Simulation summary

As3 Sc2 Y1 (space group I4/mmm) by r²SCAN => density of states N(E) averaged over approximately E<sub>F</sub> ± 0.2 eV 0.093 states/eV per atom, G<sub>H</sub> 57.97 GPa, Young's modulus (Voigt–Reuss–Hill average) 142.2 GPa, c<sub>11</sub> 159.7 GPa, c<sub>12</sub> 67.12 GPa, c<sub>13</sub> 32.11 GPa
Mg5 Y1 (space group P4/mmm) by r²SCAN => density of states N(E) averaged over approximately E<sub>F</sub> ± 0.2 eV 0.487 states/eV per atom
Ni1 Si2 Zr1 (space group Pmn2<sub>1</sub>) by HSE06 => density of states N(E) averaged over approximately E<sub>F</sub> ± 0.2 eV 0.203 states/eV per atom
Cl3 Cs2 F2 Zn1 (space group Amm2), [010] axis strained by +1%, remaining dimensions unchanged by r²SCAN => density of states N(E) averaged over approximately E<sub>F</sub> ± 0.2 eV 1.022 states/eV per atom
Li2 Pb1 Si1 (space group F-43m) by r²SCAN => density of states N(E) averaged over approximately E<sub>F</sub> ± 0.2 eV 0.312 states/eV per atom, average band velocity magnitude at E<sub>F</sub> 6.024 10⁵ m/s
Mn4Co3Ni (space group Amm2), on the lattice of Ti4Co3Ni by HSE12s => density of states N(E) averaged over approximately E<sub>F</sub> ± 0.2 eV 0.346 states/eV per atom, spin polarisation near the Fermi level -37.27 %, maximum local spin moment 4.138 μB
O5 Ti4 (space group I4/m), [001] axis strained by +3%, remaining dimensions unchanged by PBEsol => density of states N(E) averaged over approximately E<sub>F</sub> ± 0.2 eV 0.406 states/eV per atom, elastic strain energy 12.82 meV per atom, uniaxial stress (tension positive) 13.22 GPa
C2 Ta1 W2 (space group P6<sub>3</sub>/mmc) by LDA => density of states N(E) averaged over approximately E<sub>F</sub> ± 0.2 eV 0.518 states/eV per atom